First-principles data

Q: What does NEVPT2 give for wolframite-type GaTaO4?
A: The Cr³⁺ ⁴T2 band energy is 2.00 eV and the E(⁴T_1(F)) of Cr³⁺ is 3.02 eV.

Task: estimate the NEVPT2 result for triclinic Rb3Sc2AlF12 (space group P-1).
Answer: Cr³⁺ ⁴T2 band energy 1.74 eV and E(⁴T_1(F)) of Cr³⁺ 2.91 eV